## FeB-type PtY in Pnma
r²SCAN results
atomic volume: 22.1 Å³ per atom

## B<sub>4</sub>PS<sub>3</sub> in P2/m
HSE06 results
theoretical direct band gap: 2.86 eV
volumetric mass density: 2.67 g/cm³
energy above the convex hull of competing phases: 62 meV per atom

## MnCoCs<sub>2</sub>F<sub>6</sub> in I4/mmm
r2SCAN+rVV10 results
atomic volume: 15.3 Å³ per atom

## Ba<sub>3</sub>Si<sub>2</sub>O<sub>7</sub> in C2/m
PET-MAD, harmonic (on a structure that the potential relaxed and DFT didn't) results
MLIP-predicted lowest ω<sub>opt</sub>(Γ) (< 0 if imaginary): -32 cm^-1
highest Γ-point phonon frequency without LO-TO splitting (machine-learning potential): 975 cm^-1
lowest cell-doubling zone-boundary phonon frequency (MLIP, imaginary modes shown as negative): -14 cm^-1
frequency of the most unstable phonon mode with a machine-learned interatomic potential (negative, or 0 if all modes are stable): -32 cm^-1
highest phonon frequency from a machine-learned interatomic potential: 1007 cm^-1